DFT results

Q: What does r²SCAN+U with the gap of HSE06, with independent particles give for TiGeVO6 (P42nm) (gap: HSE06, wavelength: 193, period: 100, width: 27, height: 150)?
A: The film's refractive index n at 193 nm is 2.19 and the film's extinction coefficient k at 193 nm is 1.21.